When monoclinic aluminum orthoborate (space group C2/c) is calculated with r2SCAN, the electronic permittivity by r2SCAN is 3.08.
We ran r2SCAN on monoclinic B3NO6 (space group C2) and found that its electronic permittivity by r2SCAN is 1.68.